monoclinic HO<sub>2</sub>Tb (010) surface, 7.3 Å thin film by PBEsol => film thickness (nucleus to nucleus) 7.242 Å, minimum nearest-neighbour distance 0.975 Å
Pb<sub>5</sub>Se<sub>2</sub>Te<sub>3</sub> (100) surface in Immm, no. 71, 6.7 Å thin film by HSE06 (remark: doubtful: the cell's symmetry or starting geometry may have kept it from a lower structure) => film thickness (nucleus to nucleus) 4.575 Å
InPd<sub>4</sub>Sb<sub>3</sub> (010) surface in Imm2, no. 44, 11.2 Å thin film by r2SCAN (remark: doubtful: the cells may differ in a second way, such as a distortion that only some of them made, so their differences needn't come from the stated change) => film thickness (nucleus to nucleus) 11.08 Å
Cu<sub>4</sub>PdZn<sub>5</sub> (110) surface in P4/mmm, no. 123, 8.3 Å thin film by r2SCAN (remark: doubtful: the cells may differ in a second way, such as a distortion that only some of them made, so their differences needn't come from the stated change) => film thickness (nucleus to nucleus) 6.921 Å